DFT results

NiWP2 [P63/mmc], (10-10) surface, 8.6 Å film by HSEsol -> computed band gap Eg 0.0 eV